α-cristobalite SiO$_{2}$(101) with 4.9 Q³ silanols/nm², surface O atom (bonded to Si, and to Zr of the adsorbate; 0.1 Å below the adsorbate-free surface's top heavy atom) beside reacted Zr(NEtMe)4 (turned into C12H34N4Zr (with H2 from the slab, on O)), coverage 0.61 per nm² / r2SCAN+rVV10 (remark: other products may be lower) / O–Si bond length 1.61 angstrom / surface–adsorbate O–Zr bond length 1.99 angstrom